formula, space group, system, method, remark, result
Sn5Ge3Si4, "P3m1, No. 156", "Ge_Si× (site 1 of 4), supercell of 36 atoms", HSE12s, -, calculated occupied-unoccupied gap 0.000 eV
Ag2CO3, "P-6, No. 174", "B_C (site 1 of 3), 1 out of 6", DD-r2SCANH, -, calculated occupied-unoccupied gap 0.970 eV; maximum site-projected spin moment 0.146 μ_B
CaLaAuSn, F-43m, "neutral Au-on-La antisite, 32-atom cell", DFT-HSE06, -, calculated occupied-unoccupied gap 0.000 eV
CdHg5STe5, Cm, "Zn substituting for Hg (site 5 of 5), 1 in 15", N12, -, calculated occupied-unoccupied gap 0.000 eV
CdMg3O4, "Cmmm, No. 65", "N_O (next to 1 Cd and 5 Mg), 1 out of 16", DFT-PBEsol, -, calculated occupied-unoccupied gap 0.063 eV
GaIn3As4, "Pm, No. 6", -, DFT-PBEsol, -, calculated occupied-unoccupied gap 0.000 eV
GaIn5As2Sb4, "P1, No. 1", "As_Sb× (site 4 of 4), supercell of 36 atoms", SOGGA11, -, calculated occupied-unoccupied gap 0.000 eV
LiNbO3-type ZnTiO3, R3c, "Mg substituting for Ti, 12.5% Mg", SCAN0, "doubtful: the k-mesh, or the interpolation on it, may be too coarse", calculated occupied-unoccupied gap 0.000 eV
CoTeI, -, "V_I× in a sheet, supercell of 36 atoms", DFT-PBEsol, -, calculated occupied-unoccupied gap 0.000 eV
SnGe7Se7Te, Pmm2, -, DFT-r2SCAN, -, calculated occupied-unoccupied gap 0.121 eV
Sn2GeS2Se4, "P3m1, No. 156", "Bi_Sn (next to 3 S and 3 Se), 1 out of 8", HSE06+D3(BJ), -, calculated occupied-unoccupied gap 0.000 eV
MoGe5N8, "Pmna, No. 53", long dopant–dopant distance, DFT-PBEsol, "doubtful: the moment doesn't fit the electron count, so bands are partly filled on this k-mesh", calculated occupied-unoccupied gap 0.000 eV